First-principles data

[PET-OMat-S (machine-learned potential)] Pd4Au3Ag2Sn3 [P-3m1]: bulk modulus = 106 GPa
[PBEsol] Cd3Hg3SSe5 [P3m1, no. 156]: bulk modulus = 53 GPa
[LDA] ordered Sn0.25Si0.75 [P3m1, no. 156], lattice fixed to that of GeSi3: bulk modulus = 125 GPa
[PBE] Cu2ScAlO4 [P-3m1, no. 164]: bulk modulus = 146 GPa
[rigid-ion Morse (force field)] ordered Sn0.25Ge0.5Si0.25O2 [P2/m, no. 10]: bulk modulus = 271 GPa
[LDA] trilithium antimonide [P4/mmm, no. 123]: bulk modulus = 35 GPa
[r2SCAN] ordered Sc0.25In0.5Al0.25N [P-42m, no. 111]: bulk modulus = 157 GPa
[PET-MAD-S 1.6+D3(BJ) (machine-learned potential)] Sc4YN5 [I4/mmm, no. 139]: bulk modulus = 185 GPa